amorphous HfO2 with 6.7 OH per nm², reaction [C6H5N]H* + Hf(NEtMe)4 → [C6H5N]Hf(NEtMe)3* + HNEtMe (Hf(NEtMe)4 = tetrakis(ethylmethylamido)hafnium) at a full inhibitor layer of aniline (bound by aniline + OH* → C6H6N* + H2O; 4.2 per nm²), 1.19 nm² cell, gas at 10 Pa / transition-state theory on r2SCAN+rVV10 (remark: not checked against measurements; a higher saddle may lie on the way; an unconfirmed saddle; crowded by its periodic images; one patch of a glass that a learned potential made; with estimated vibrations) / log10 of the prefactor of the reaction from the adsorbed state in s⁻¹ at 250 °C: 9.4 / base-10 logarithm of the unimolecular rate constant from the adsorbed state in s⁻¹ at 250 °C: -12.3
O2 adsorbed on hydroxylated β-Ga2O3(010), with 5.8 terminal OH and 5.8 bridging OH per nm², coverage 0.73 per nm², intact / ωB97M-V//r2SCAN+rVV10 (remark: not checked against measurements) / E_ads (negative for stable adsorption): -0.19 eV
reaction ZrH₂Cl₂(g) + e⁻ → ZrH₂Cl⁺(g) + Cl⁻(g) + e⁻ / PBE0-D3(BJ)//ωB97X-D3(BJ) (remark: not checked against measurements) / reaction threshold energy from thermochemistry at 0 K: 9.13 eV
a shorted capacitor of tetragonal (P4mm) KNbO3 (001) between Co-ended CoAl(001) electrodes, 17 cation planes thick, ending in KO, CsCl-type CoAl strained to fit the film, abrupt single-domain model / LDA on r2SCAN+rVV10 geometries (remark: not checked against measurements; sensitive to spin; carriers spilled into the film in r2SCAN+rVV10, so barriers and fields reflect a pinned band edge, not the interface) / out-of-plane electric field Ez inside the film (negative if antiparallel to P): -2.0 MV/cm
initially clean Ir(111) after adsorption of 11.8 Cl atoms per nm², reaction 1/2 Cl2(g) → Cl(surface), surface unit cell of 0.76 nm² / RPBE//r2SCAN+rVV10 (remark: r2SCAN+rVV10 missed its lab check; a rebuilt layer, which a real surface needn't reach) / ΔEr averaged over coverage from 0 to this value: -0.80 eV / ΔEr averaged over the coverage interval starting at 7.9 nm⁻² and ending at this coverage: -0.27 eV
gas-phase dissociation Al(CF3)Cl⁺ (rearranged) → AlCl⁺ + CF3 / ωB97M-V//ωB97X-D3(BJ) (remark: not checked against measurements) / dissociation energy at 0 K: 4.12 eV
interstitial F atom at the (310) boundary of a Σ5 [001] symmetric tilt bicrystal of CsCl-type NiAl, number of solute atoms per unit GB area = 3.86 nm⁻² / LAK + Landauer transport (remark: the same calculation in r2SCAN missed its lab check on pure metals' clean boundaries; the solute changed the boundary's structure) / increase in resistance-area product over the clean boundary: 0.592 fΩ m² / specific resistance (resistance × area): 1.19 fΩ m² / mean probability of electron backscattering at the interface: 54.2 % / G/A (Landauer): 0.4567 ×10¹⁵ S/m²
a-SiO₂ (4.1 OH/nm²), reaction O-[C3H9Si]* + Ir(acac)3 → O-Ir(acac)2* + [C3H9Si]acac (Ir(acac)3 = tris(acetylacetonato)iridium) at a full inhibitor layer of (dimethylamino)trimethylsilane (bound by SiMe3(NMe2) + H* → SiC3H9* + C2H7N; 2.8 per nm²), less one molecule per cell,, 1.45 nm² surface unit cell / rev-vdW-DF2//r2SCAN+rVV10 (remark: not checked against measurements; one patch of a glass that a learned potential made; the slab has a lower form) / energy change of reaction from isolated reactants to adsorbed products: 1.93 eV / reaction energy to the fully separated products, referenced to the separated reactants: 2.38 eV
gas-phase reaction Zn(C2H5)Cl → Zn(C2H5) + Cl / r2SCAN+rVV10//PBE0-D3(BJ) (remark: not checked against measurements) / reaction enthalpy at 298 K: 450.4 kJ mol⁻¹
OH adsorbed on Rh(111) precovered with 1.9 acac per nm², 1.57 nm² cell, acac: acetylacetonate / rev-vdW-DF2 (remark: this method missed its lab check on clean surfaces) / formation energy (reference species: H₂O(g), H₂(g)): -0.17 eV
the gas-phase ion-pair formation e⁻ + Ir(OMe)2 → Ir(OMe)⁻ + OCH3⁺ (rearranged) + e⁻ / B2GP-PLYP-D3(BJ)//ωB97X-D3(BJ) (remark: not checked against measurements; a ground state's spin is unsure; spin-contaminated) / reaction threshold energy from thermochemistry at 0 K: 9.64 eV
amorphous Si3N4 with 4.3 NH2 and 4.3 NH per nm², reaction [C4H7O2]* + Hf(NMe2)4 → NMe2* + [C4H7O2]Hf(NMe2)3 (Hf(NMe2)4 = tetrakis(dimethylamido)hafnium) at a full inhibitor layer of butanoic acid (bound by nPrCOOH + NH2* → C4H7O2* + NH3; 4.3 per nm²), less one molecule per cell,, 1.16 nm² cell, gas at 10 Pa / transition-state theory on rev-vdW-DF2//r2SCAN+rVV10 (remark: not checked against measurements; a higher saddle may lie on the way; its edge-sharing tetrahedra may be unusually reactive; one patch of a glass that a learned potential made; the slab has a lower form; with estimated vibrations) / log10 of the site-normalised net rate (s⁻¹) at 150 °C, parallel reactions not considered: -36.2 / log10 of the site-normalised net rate (s⁻¹) at 250 °C, parallel reactions not considered: -30.6 / log10 of the site-normalised net rate (s⁻¹) at 350 °C, parallel reactions not considered: -26.7
gas-phase dissociative electron attachment e⁻ + Mg(iPr)Cl → Mg(iPr) + Cl⁻ / PBE0-D3(BJ)//ωB97X-D3(BJ) (remark: not checked against measurements) / reaction threshold energy from thermochemistry at 0 K: 1.16 eV
amorphous-phase In₂O₃, In atom (bonded to 4 O at 2.03 to 2.08 Å), quenched sample no. 2, free of defects / r2SCAN with semicore states (remark: such values missed their lab check, which had only other elements; a learned potential made the glass) / ¹¹⁵In nuclear quadrupole coupling constant (C_Q): 333 MHz
HgPt2Se3 [P-3m1], r2SCAN structure / r2SCAN meta-GGA / ρ₀λ product along a (constant mean free path approximation): 71.9 ×10⁻¹⁶ Ω m² / (ρ₀λ)_c, constant mean free path: 121 ×10⁻¹⁶ Ω m² / resistivity-mean free path product ρλ in the constant-λ approximation (from the orientationally averaged conductivity): 83.1 ×10⁻¹⁶ Ω m²
Rh(PF₃)₂ + SiH₃Cl abstraction channel of the gas-phase RhCl(PF₃)₂ + SiH₃ reaction / transition-state theory with Eckart tunneling on PBE0-D3(BJ)//ωB97X-D3(BJ) (remark: not checked against measurements; in ωB97M-V at 300 °C it's limited by collisions, so only an upper bound; part of the path wasn't followed, so the barrier may be higher; overstated, as the saddle lies below the reactants) / log₁₀ of the second-order rate constant (cm³ molecule⁻¹ s⁻¹) in the infinite-pressure limit at 100 °C: -9.4 / log₁₀ of the second-order rate constant (cm³ molecule⁻¹ s⁻¹) in the infinite-pressure limit at 200 °C: -9.3 / log₁₀ of the second-order rate constant (cm³ molecule⁻¹ s⁻¹) in the infinite-pressure limit at 300 °C: -9.3 / log₁₀ of the second-order rate constant (cm³ molecule⁻¹ s⁻¹) in the infinite-pressure limit at 400 °C: -9.3
polar Pca2_1 Hf₀.₅Zr₀.₅O₂(001) slab between the (110) faces of two tungsten electrodes shorted together, 8 cation planes thick, ordered alloy, bcc W strained to fit the film, single domain, polarization counted from cubic fluorite, with Si in place of all the outermost cations at its top interface, polarized toward the top interface / RPBE on r2SCAN+rVV10 geometries (remark: not checked against measurements) / change in electron barrier height at the top interface relative to the stoichiometric interface: -0.61 eV
surface reaction AlH(CH₃)₂Cl* + Ti(CH₃)Cl₂* → Ti(CH₃)₂Cl₂* + AlH(CH₃)Cl* on the Al-terminated γ-TiAl(110) surface / harmonic transition-state theory on optB88-vdW//rev-vdW-DF2 (remark: the same calculation in rev-vdW-DF2 missed its lab check on barriers; a bond is so stretched that an adsorbate may be little more than its pieces; close to its periodic image, so may depend on the cell's size; a lower path, on which other bonds change too, may exist; the barrier may be far too high, as the path may not begin at the reactant's lowest pose; only an estimate, as no saddle converged) / log10 of the forward rate constant in s⁻¹ at 200 °C, per site at unit coverages: 5.5 / log10 of the forward rate constant in s⁻¹ at 300 °C, per site at unit coverages: 6.8 / log10 of the forward rate constant in s⁻¹ at 400 °C, per site at unit coverages: 7.7
unsupported (111) nanosheet comprising 5 cationic layers of orthorhombic Pca21-ZrO₂, polarization along c, 2 OH⁻ adsorbed on the positive surface and 2 H⁺ on the negative surface per 46 Å² cell / r2SCAN+rVV10 (remark: not checked against measurements; sensitive to the arrangement of H) / electron potential energy in vacuum outside the positive polar surface minus that outside the negative one: 0.02 eV / IE shift vs. bare film (from bulk Ev, avg. of both faces): -1.69 eV
a Si dangling bond (backed by two O and one Si) near the interface of SiO2 on Si(001) (model 2), 0.9 Å into the amorphous SiO2 from interface 1, total charge 0, reaction: Si-H + H′2 → Si-H′ + HH′ / r2SCAN + transition-state theory with a kT/h prefactor (remark: one path at one site in one model; the same calculation in HSE06 missed its lab check) / log10 of the forward rate constant (s⁻¹) from the ZPE-corrected barrier at 125 °C: -15.6 / log10 of the forward rate constant (s⁻¹) from the ZPE-corrected barrier at 400 °C: -3.7 / decadic logarithm of the ZPVE-corrected rate constant of the reverse reaction in s⁻¹ at 125 °C: -17.4 / decadic logarithm of the ZPVE-corrected rate constant of the reverse reaction in s⁻¹ at 400 °C: -4.8
the gas-phase dissociation GeH(NMe2)2⁻ → GeH(NMe2)⁻ + NMe2 / ωB97M-V//ωB97X-D3(BJ) (remark: not checked against measurements) / dissociation energy at 0 K: 2.67 eV
low-density a-InGaZnO₄ (ρ = 5.53 g/cm³), Ga atom (bonded to 4 O at 1.83 to 1.88 Å), quenched sample no. 3, free of defects / r2SCAN meta-GGA (remark: such values missed their lab check; a learned potential made the glass; the sign means little, as η is near 1) / C_Q(⁷¹Ga): 12.1 MHz / EFG tensor asymmetry: 0.99
As₂Se₃ [C2/m, #12], Cl-on-Se substitution (ClSe), 4i Wyckoff site, 3 As neighbours, mean distance 2.62 Å / DD-RSH-CAM / closest chlorine–arsenic distance, charge state +1: 2.36 Å / displacement of Cl from the lattice site in charge state +1: 0.17 Å / closest chlorine–arsenic distance, charge state -1: 2.32 Å / displacement of Cl from the lattice site in charge state -1: 0.53 Å
loss of one H atom from adsorbed CH₃C(CH)C(CH)CH₃ to the Ru(101̄1) surface, leaving CH₃C(C)C(CH)CH₃* and H* / harmonic transition-state theory on r2SCAN+rVV10//rev-vdW-DF2 (remark: the same calculation in rev-vdW-DF2 missed its lab check on barriers) / log10 k_fwd (s⁻¹) at 200 °C: 10.9 / log10 k_fwd (s⁻¹) at 300 °C: 11.3 / log10 k_fwd (s⁻¹) at 400 °C: 11.6 / log10 of the site-normalized backward rate constant in s⁻¹ at unit coverages, 300 °C: 4.3
gaseous GeMe2⁻, doublet, anion of: dimethylgermanium / ωB97X-D3(BJ) / Hirshfeld partial charge on germanium: -0.38 e / net Hirshfeld charge of each methyl (CH3) ligand: -0.31 e / net Hirshfeld spin population at the Ge site: 0.83 / Hirshfeld spin population of each methyl group bound to the central atom: 0.08
gas-phase reaction [AlCl2(NEt2)]2 → 2 AlCl2(NEt2) / a collision-limit estimate on PBE0-D3(BJ) (remark: not checked against measurements) / log10 of the upper limit to the high-pressure-limit rate constant (s⁻¹) at 200 °C: -9.2 / log10 of the upper limit to the high-pressure-limit rate constant (s⁻¹) at 300 °C: -4.0 / log10 of the upper limit to the high-pressure-limit rate constant (s⁻¹) at 400 °C: -0.4
Ni₂TaTe₂ [Pnma, #62], after r2SCAN structural relaxation, unit cell with b < a < c / HSE06 + Boltzmann transport with a constant mean free path (remark: the same calculation in r2SCAN missed its lab check; without dispersion, so weakly bound layers or chains may lie too far apart; the mean Hall coefficient's sign depends on the scattering that is assumed; so anisotropic that a polycrystal's value can lie far from the mean; numerically unsure, as it hardly conducts in one direction) / ordinary Hall coefficient R0 at 295 K in a weak field parallel to a (negative for electron-like carriers): 6.66 ×10⁻¹⁰ m³/C / low-field Hall coefficient R0 for H ∥ b at T = 295 K: -0.693 ×10⁻¹⁰ m³/C / ordinary Hall coefficient R0 in the low-field limit (T = 295 K, H ∥ c, negative for electrons): 6.18 ×10⁻¹⁰ m³/C / orientation-averaged normal Hall coefficient at 295 K (low field, negative for n-type conduction): 4.05 ×10⁻¹⁰ m³/C
aqueous cleavage of the Sn-O bond of Sn(CH3)(OH)2-OSn(OH)2CH3 (a cluster model of a tin-oxo resist) by two HF, reactants plus 3 explicit H2O, preformed etchant complex conc. 1 M, incoming group attaches to the metal first / ωB97M-V/C-PCM//B3LYP-D4 (remark: this method missed its lab check; the change with temperature is unreliable; the metal has fewer neighbors than in many solids, so may react far more easily than its film; the metal may hold too few waters; ωB97M-V's barriers on metals are below measured ones; forms with a further bridge, which can be much lower, were left out) / log10(k_Eyring/s⁻¹) per bond at 80 °C with 1 mol/L pre-associated etchant: 5.9
clean Si(001)-(2×1) apart from the reaction site, reaction SiH2Cl* → SiH2* + Cl* (decomposition of an adsorbed fragment; the group's Cl moves to a surface Si atom that is three or more bonds from its site, and its Si atom bonds to a surface Si atom that is two bonds from its site) at the two atoms of one dimer (Si-SiH2Cl and Si-Cl), surface cell area 2.36 nm² / r2SCAN+rVV10 (remark: not checked against measurements; a state with two lone dangling bonds may have a lower, spin-polarized form) / energy of the products relative to the reactants: -0.68 eV
reactant complex of the gas-phase abstraction Ru(C6H6)(chd) + Cl → Ru(cyclo[CH2CHCHCHCHCH])(C6H6) + HCl, doublet; chd: 1,3-cyclohexadiene / ωB97M-V//ωB97X-D3(BJ) (remark: not checked against measurements) / ΔH_298 with respect to the isolated reactants: -171.9 kJ mol⁻¹
Al(C₂H₅)₂Cl* on Al/Sc-terminated Al₃Sc(111) / optB88-vdW//rev-vdW-DF2 (remark: the same calculation in rev-vdW-DF2 missed its lab check on binding energies) / Gibbs free energy change on adsorption (harmonic) at 200 °C and 10 Pa: -0.42 eV / Gibbs free energy change on adsorption (harmonic) at 300 °C and 10 Pa: -0.15 eV / Gibbs free energy change on adsorption (harmonic) at 400 °C and 10 Pa: 0.13 eV
a-In–Ga–Zn–O with cation ratio In:Ga:Zn = 10:1:1, In atom (neighbours O at 2.01, 2.04 and 2.07 Å; H at 1.77 Å; nearest metal Ga at 3.32 Å; 1.77 Å from the defect) at an O vacancy holding two H (charge +2; as one H on metal and a hydroxyl; the missing O was bonded to 3 In; nearest metals In at 1.8 Å, In at 2.3 Å, In at 2.3 Å, In at 3.2 Å and In at 3.6 Å) / HSE06 on r2SCAN geometries (remark: such values missed their lab check, which had only other elements; a learned potential made the glass) / ¹¹⁵In nuclear quadrupole coupling constant (C_Q): -66 MHz / EFG tensor asymmetry: 0.81